{"compound": "GaAl3O6", "space_group": "R3", "system": "neutral Li interstitial, 40-atom cell, from the pure elements", "method": "r2SCAN", "formation enthalpy [eV]": 2.76}
{"compound": "Al2GeSiO7", "space_group": "Cm, #8", "system": "(010) facet, 7.8 Å thick", "method": "r2SCAN+D3(BJ)-ATM", "IP [eV]": 7.69}
{"compound": "Cu (copper)", "measured": "plasma energy 8.9 eV", "method": "PBEsol", "density of states within about 0.4 eV of the Fermi energy [states/eV per atom]": 0.316, "Drude plasma energy ħω_p averaged over directions [eV]": 9.098, "orientationally averaged ρλ figure of merit [10⁻¹⁶ Ω m²]": 6.553}
{"compound": "Ga2InAsSb2", "space_group": "P3m1", "method": "PBEsol", "unit-cell edge length a [Å]": 4.315, "lattice parameter c [Å]": 10.63, "density ρ [g cm⁻³]": 5.548, "average nearest-neighbor distance [Å]": 2.617, "smallest interatomic separation [Å]": 2.585}